Computed values

monoclinic CaRe4BeB3 (Pc) by a learned potential, on a structure that the potential relaxed and DFT didn't -> mean atomic volume of the structure optimised with a machine-learned potential and not with DFT 13.06 A^3/atom, MLFF formation energy E_form of the MLFF-optimised structure without DFT re-optimisation -0.145 eV atom⁻¹, MLIP energy above competing phases (MLIP-relaxed structure, no DFT relaxation) 150 meV atom⁻¹